DFT results

interstitial O near the interface of Al2O3 on GaN(0001), 2.9 Å into the amorphous Al2O3 from interface 2, the N face, (000-1), of GaN against Al2O3, bonded to 2 Al + 1 O at charge 0, bonded to 4 Al at charge -2 by TASK (remark: one site in one model; shallow levels aren't counted; its depth differs with its charge) -> stable charge with the Fermi level at the VBM of GaN 0.00 e, stable charge with the Fermi level at the CBM of GaN -2 e
dangling bond on a Ga atom bonded to three N, with H added, near the interface of Si$_3$N$_4$ on the polar orientations of GaN, 0.6 Å into the GaN from interface 1, the Ga face, (0001), of GaN against Si3N4 by HSE06 (remark: one site in one model; shallow levels aren't counted; a lower structure may be missing; the passivant doesn't stay bonded at the defect; a form with H as a separate proton is probably lower; the defect moves or rebonds away from this site) -> stable charge with the Fermi level at the VBM of GaN 0.00 e, stable charge with the Fermi level at the CBM of GaN -2 e
V_O near the SiO$_2$/GaN(1$\bar{1}$00) interface, 3.9 Å into the amorphous SiO2 from interface 1, at a site bonded to 2 Si by r2SCAN (remark: one site in one model; shallow levels aren't counted) -> stable charge with the Fermi level at the VBM of GaN 2 e, stable charge with the Fermi level at the CBM of GaN 0.00 e